DFT results

Calculations on interstitial H next to interstitial H in rhombohedral LaAlO3 (space group R-3c) with HSE06 yield a binding energy (positive if they attract) (Fermi level at the valence band's top) of 0.06 eV and a binding energy (positive if they attract) (Fermi level at mid-gap) of 0.06 eV.
With r²SCAN, we obtain for P_C–P_C in cubic diamond (carbon) a binding energy (positive if they attract) (P_C(0) + P_C(+1) → P_C–P_C(+1)) of -1.12 eV.